Crystal  Case  Theory  Remark  log₁₀(k_TST/s⁻¹) per bond (80 °C, [etchant] = 1 M)
aqueous-phase Si–Br cleavage through HF attack on a SiH(SiH3)2–Br cluster representing silicon after halogen etching  3 further explicit waters, etchant at 1 mol/L, direct path with no adduct  r2SCAN-D4/SMD//B3LYP-D4  this method missed its lab check; the change with temperature is unreliable; rough, as its top isn't a saddle  6.9